[HISS] Si vacancy near the interface of SiO2 on 4H-SiC(11-20), 2.3 Å into the 4H-SiC from interface 1 (remark: one site in one model; the same calculation in HSE06 missed its lab check): transition level above valence band of 4H-SiC (-2/-3) = 3.61 eV